Calculated properties

Crystal, System, Functional, Remark, Result
"free-standing ZrO2 slab (parent phase: monoclinic P21/c, orientation: (111), cation layers: 5)", each surface carrying 5 added H2O per 49 Å², r²SCAN+rVV10, not checked against measurements; some molecules are loosely bound and turn easily; sensitive to the arrangement of H; the k-mesh can miss a band edge, ionisation energy (mean of both faces) 5.53 eV; electron affinity (mean of both faces) 1.21 eV; calculated band gap (counting any surface states) 4.31 eV
a free-standing (010) film of 6 cation layers cut from polar orthorhombic (Pca21) HfO2, "polar axis c, with 1 HCl taken up on each face per 26 Å² cell", one-shot HSE06 on r²SCAN+rVV10 orbitals and geometries, not checked against measurements; sensitive to the arrangement of H; the k-mesh can miss a band edge, ionisation energy (mean of both faces) 8.88 eV; electron affinity (mean of both faces) 3.14 eV; calculated band gap (counting any surface states) 5.75 eV
"freestanding (001)-oriented Hf0.5Zr0.5O2 thin film 2 cation layers thick, cut from the ferroelectric orthorhombic Pca2_1 phase", "polar axis c, Hf and Zr in alternate planes, 1×2 cell, with 1 × (O²⁻ added on the positive face and O²⁻ taken off on the negative face) per 53 Å² cell, faces named by its polarization as cut", one-shot HSE06 on r²SCAN+rVV10 orbitals and geometries, "not checked against measurements; the film left that phase as it relaxed, and what it became depends on the search; the k-mesh can miss a band edge", ionisation energy (polarization's positive face) 9.07 eV; ionisation energy (polarization's negative face) 9.07 eV; electron affinity (polarization's positive face) 3.54 eV; electron affinity (polarization's negative face) 3.54 eV; calculated band gap (counting any surface states) 5.53 eV